Simulation summary

| Formula | System | Theory | Remark | Highest defect-mode frequency in the harmonic, fixed-host approximation [cm⁻¹] | AIM charge q(Cl) of that atom [e] |
|---|---|---|---|---|---|
| O-site Cl dopant in a-InGaZnO4 | charge -1, as a chloride ion, with two electrons trapped near it, with Cl bonded to Zn at 2.29 Å, Ga at 2.56 Å, Ga at 2.60 Å, In at 2.84 Å | r2SCAN meta-GGA | a learned potential made the glass; the ion has left its site, so it's more like an interstitial near a neutral vacancy | 271 | -0.69 |